Computed values

1. monoclinic CuSe2Y3 (space group C2/m): r2SCAN mean atoms-in-molecules (AIM) charge on Y 1.69 e, mean atoms-in-molecules (AIM) charge on Cu -1.92 e, mean atoms-in-molecules (AIM) charge on Se -1.57 e
2. monoclinic Ga4Y (space group P2_1/m): r2SCAN d_NN(Ga–Ga) 2.39 Å, closest Y–Ga contact distance 3.08 Å
3. trigonal Al6Au3Co (space group P3m1): r2SCAN Co 3d PDOS at E_F (states/eV/Co atom) 0.31, Au 5d PDOS at E_F (states/eV/Au atom) 0.047, Al 3p PDOS at E_F (states/eV/Al atom) 0.16
4. monoclinic Cd2PbRb2Te4 (space group C2/m): r2SCAN with spin–orbit coupling electronic band gap at the r2SCAN+SOC level 1.28 eV